| Compound | Symmetry | Case | Functional | Remark | Result |
|---|---|---|---|---|---|
| amorphous Al2O3 with 7.2 OH/nm² | - | reaction C11H19O2* + H* → Hthd at a full inhibitor layer of 2,2,6,6-tetramethyl-3,5-heptanedione (enol) (bound by Hthd + OH* → C11H19O2* + H2O; 1.8 per nm²), 1.11 nm² surface unit cell | HSE06-D3(BJ)//r²SCAN+rVV10 | r2SCAN+rVV10 missed its lab check on layers' densities and losses; one patch of a glass that a learned potential made; the slab has a lower form | ΔE_rxn to the adsorbed products 1.38 eV; overall reaction energy to the desorbed, non-interacting products 2.77 eV; desorption energy of the gaseous by-product 1.40 eV |
| Mo(110) with half a monolayer of O adsorbed at three-fold hollows in a (2×1) pattern | - | O atom (in C5MoO5; bonded to C, and to Mo of the surface; O-C 1.25 Å, O-surface Mo 2.17 Å) of reacted Mo(CO)6 (split into C5MoO5 (on Mo and O) and CO (on Mo)), at a coverage of 0.89/nm² | RPBE ΔSCF on r²SCAN+rVV10 geometries | its lab check passed, but had no case like this; other products may be lower | BE(O 1s) relative to the Fermi edge with single-line experimental calibration 530.93 eV |
| 3C-SiC | No. 216 | interstitial Co | r²SCAN with HSE06 band edges | a lower state may be missing; less sure for a partly filled d or f shell; a charge may not be stable; an unsure finite-size correction | ε(+2/+3) − Ev 0.18 eV; Ec − ε(+2/+3) 2.05 eV |
| Ti(0001) whose terrace holds 0.8 Cl atoms per nm² | - | etch step *TiCl2 + *Cl → TiCl3(g) (the Ti is an adatom, and takes Cl from the terrace), surface unit cell of 1.19 nm² | rev-vdW-DF2//r²SCAN+rVV10 | not checked against measurements; its electronic state is in doubt; other bonds change too; r2SCAN+rVV10's magnetism here may be an artefact | E_act 0.36 eV; barrier for the reverse step, starting from the adsorbed products 0.15 eV |
| gas-phase dissociative ionization e⁻ + TeH(NEtMe) → TeH + NEtMe⁺ (rearranged) + 2 e⁻ | - | - | r²SCAN-D4//ωB97X-D3(BJ) | not checked against measurements | thermochemical threshold at 0 K 6.79 eV |
| LuNiAl4 | No. 63 | at the r2SCAN equilibrium geometry, lattice constants ordered a < c < b | PBEsol + Boltzmann transport with a constant mean free path | not checked against measurements | orbital MR (B ⊥ I, Bλ = 100 T nm, three-axis average) 2.7 %; orbital MR (B ⊥ I, Bλ = 1000 T nm, three-axis average) 55 %; orbital LMR at B × MFP = 100 T nm (mean of three axes) 1.8 %; orbital LMR at B × MFP = 1000 T nm (mean of three axes) 28 % |
| pristine Ir(111) | - | Cl atom (bonded to B, and to Ir of the surface; one of 2 alike) of intact adsorbed BCl3, at a coverage of 0.98/nm² | r²SCAN ΔSCF on r²SCAN+rVV10 geometries | its lab check passed, but had no case like this; at best metastable, as a reacted form is lower | BE(Cl 2p3/2) relative to the Fermi edge with single-line experimental calibration 198.65 eV |
| amorphous InZnO_x (In/Zn = 1/5) | - | In atom (bonded to 4 O and 1 H; to 5 O without the defect; 2.15 Å from the defect) at an O vacancy holding one H (charge +1; as H on metal; the missing O was bonded to 1 In and 3 Zn; nearest metals Zn at 1.9 Å, Zn at 2.0 Å, In at 2.4 Å, Zn at 2.8 Å and Zn at 3.1 Å) | r2SCAN | such values missed their lab check, which had only other elements; a learned potential made the glass | ¹¹⁵In NQCC (C_Q) 227 MHz; asymmetry ηQ of the quadrupole coupling tensor 0.35 |
| cubic diamond (C) | - | interstitial Ag (Ag_i) diffusion, path: the lowest for long-range travel, charge 0 | r2SCAN | a change of spin could lower the barrier; a rival form or path lies close; this method missed its lab check | lowest principal value of the elastic dipole difference, saddle point minus orientation-averaged ground state (positive = expansive) -27.1 eV; intermediate principal value of the saddle-point elastic dipole tensor relative to the orientation-averaged ground state (positive = expansive) 15.5 eV; max. principal value of the migration dipole tensor, transition state minus orientational average of the ground state (> 0 for expansion) 16.0 eV |
| α-cristobalite SiO2(101) with an F coverage of 4.9 nm⁻² | - | etch step (*O)3SiF + F(g) → (*O)2SiF2 + *O• (F• breaking the Si-O back bond, from the Si side), surface unit cell of 1.63 nm² | HSE06-D3(BJ)//r²SCAN+rVV10 | this method missed its lab check on barriers; a barrierless path may exist; semilocal DFT tends to lower or remove radicals' barriers | activation energy from the adsorbed state 0.14 eV; ΔETS (relative to the separated reactants) 0.01 eV; activation energy of the reverse reaction 0.78 eV; Ea,overall (largest rise from any state to a later one) 0.14 eV |
| (2×1)-reconstructed Si0.5Ge0.5(100) with each dimer atom capped by one H | - | SiHCl3 adsorbed, 1.22 nm² surface unit cell | HSE06-D3(BJ)//r²SCAN+rVV10 | not checked against measurements; one random arrangement of the alloy | molecular adsorption energy, E(surface + molecule) − E(surface) − E(molecule) -0.48 eV |
| gas-phase reaction between MoOCl4 and SiH4 yielding the addition product MoH(SiH3O)Cl4 | - | - | PBE0-D3(BJ)//ωB97X-D3(BJ) | not checked against measurements; a species has a lower, rearranged form | heat of reaction ΔH at 298 K 0.6 kJ/mol |
| gas-phase ion-pair formation e⁻ + SeCl(OiPr) → SeCl⁻ + OiPr⁺ (rearranged) + e⁻ | - | - | CCSD(T)//ωB97X-D3(BJ) | not checked against measurements | thermochemical threshold at 0 K 5.73 eV |
| gas-phase ion-pair formation e⁻ + GeCl3(SMe) → GeCl2(SMe)⁺ + Cl⁻ + e⁻ | - | - | ωB97M-V//ωB97X-D3(BJ) | not checked against measurements | thermochemical threshold at 0 K 7.84 eV |
| a-InGaZnO (In:Ga:Zn = 1:3:6) | - | In atom (bonded to 5 O; 3.62 Å from the defect) at an O vacancy holding one H (charge +1; as H on metal; the missing O was bonded to 2 In, 1 Ga and 1 Zn; nearest metals In at 1.8 Å, Zn at 2.2 Å, Ga at 2.2 Å, In at 2.5 Å and Zn at 3.4 Å) | r2SCAN | such values missed their lab check, which had only other elements; a learned potential made the glass; includes a lasting rearrangement of the glass | ¹¹⁵In NQCC (C_Q) 265 MHz; asymmetry ηQ of the quadrupole coupling tensor 0.37 |
| dissociative attachment process e + MnO2F → F⁻ + MnO2 in the gas phase | - | - | B2GP-PLYP-D3(BJ)//ωB97X-D3(BJ) | not checked against measurements; a ground state's spin is unsure; spin-contaminated | thermochemical threshold at 0 K 1.39 eV |
| t-Hf0.5Zr0.5O2:Ga (P42/nmc) with 6.25% Ga on the cation sublattice and 1.56% charge-compensating V_O on the O sublattice | - | epitaxially strained to the (111) plane of the polar phase at 0% biaxial strain, in its own lowest-energy orientation, single Hf15Zr15Ga2O63 SQS | r²SCAN+rVV10 | this method missed its lab check; the tetragonal cell is distorted, and is tetragonal only on average | relative energy (polar Pca2_1 film = 0) 13.7 meV per formula unit |
| bare Cu(111) surface | - | reaction Ru(EtCp)2 → C14H17Ru* + H* (by C-H scission; Ru(EtCp)2 = bis(ethylcyclopentadienyl)ruthenium) at a full inhibitor layer of ethanol (bound by EtOH → C2H5O* + ½ H2; 4.7 per nm²), less one molecule per cell,, 1.48 nm² surface unit cell | r²SCAN+rVV10 | not checked against measurements; an unconfirmed saddle; the inhibitors move aside, over an unknown barrier | saddle-point energy relative to the isolated reactants 0.63 eV; activation barrier from the adsorbed state 1.40 eV; shift of the transition-state energy by the inhibitor, inhibited less uninhibited surface, each at its best site 0.67 eV |
| HfO2(-111) (monoclinic, chlorinated surface, 9.2 Cl/nm²) | - | top Hf atom (originally bonded to 4 O and 3 Cl) carrying 3 Me2amd (the surface has 3 Cl fewer; Me2amd = N,N'-dimethylacetamidinate), surface unit cell of 1.31 nm² | r²SCAN+rVV10 | includes the strain of a crowded layer | net Bader charge on the Hf atom 2.59 e; total Bader charge on the ligands -1.79 e; Δz(Hf), outward positive 3.97 Å; shortest Hf–surface bond length 2.71 Å; number of surface bonds retained by the Hf atom 2 |
| bare (100) face of MgO | - | C atom (in C2H3O2; bonded to 2 O and C) of reacted acetic acid (split into C2H3O2 (on Mg) and H (on O)), at a coverage of 0.71/nm² | HSE06 ΔSCF on r²SCAN+rVV10 geometries | not checked against measurements; other products may be lower; less sure, as electrons probably drifted into a level that the hole pulls down | C 1s core-level shift with respect to C bound to 2 O and another C in gaseous AcOH -2.36 eV |
| Ga–As oxidation by Br2(aq) in GaAs modeled as the GaCl2(H2O)-AsH2 cluster | - | extra explicit H2O: 3, etchant: 1 mol/L, reaction type: multistep oxidation | r²SCAN-D4/SMD//B3LYP-D4 | this method missed its lab check; the change with temperature is unreliable; the metal has fewer neighbors than in many solids, so may react far more easily than its film; the metal may hold too few waters; ωB97M-V's barriers on metals are below measured ones | log10(k_Eyring/s⁻¹) per bond at 80 °C with 1 mol/L etchant -0.9 |
| isolated system of one neutral arsenic atom and one neutral bismuth atom | - | minimum-energy electronic state among those found | scalar-relativistic r²SCAN | - | HOMO eigenvalue at an interatomic distance of 1.4 Å -4.54 eV; HOMO eigenvalue at an interatomic distance of 1.5 Å -4.89 eV; HOMO eigenvalue at an interatomic distance of 1.6 Å -5.21 eV; HOMO eigenvalue at an interatomic distance of 1.8 Å -5.76 eV; HOMO eigenvalue at an interatomic distance of 2 Å -6.15 eV; HOMO eigenvalue at an interatomic distance of 2.2 Å -6.39 eV |
| cassiterite (SnO2) | - | N dopant on an O site adjacent to a N dopant on an O site, energetically preferred configuration in each charge state | HSE06 | the supercell may bias an open shell's anisotropy; not checked against measurements | ε(0/-1) − E_VBM at ΔV/V = -1.5% (hydrostatic) 2.412 eV; ε(0/-1) − E_VBM at ΔV/V = +1.5% (hydrostatic) 2.405 eV; Fermi level above EV at which the stable charge state changes between 0 and -1, with -2% biaxial strain in the (001) plane 2.391 eV; Fermi level above EV at which the stable charge state changes between 0 and -1, with +2% biaxial strain in the (001) plane 2.411 eV; ε(0/-1) − E_VBM for the lowest-energy orientation under [100] uniaxial stress at -1% strain 2.401 eV; ε(0/-1) − E_VBM for the lowest-energy orientation under [100] uniaxial stress at +1% strain 2.404 eV |
| W | Im-3m | dissolved Ni | RPBE on r²SCAN geometries | the same calculation in r2SCAN missed its lab check on differences between solutes | Q_vac (equilibrium, from the most stable site) 4.57 eV |